Simulation summary

Q: What does DD-r2SCAN give for interstitial Au in monoclinic HfO2 in P21/c (net spin 1 μB at charge 0 and 0 μB at charge -1) (remark: one charge is never the lowest (negative U); one vibration describes it poorly; the host also self-traps holes; such barriers missed their lab check, and real ones can be far lower)?
A: The Marcus capture barrier (hole capture at charge -1) is 1.13 eV.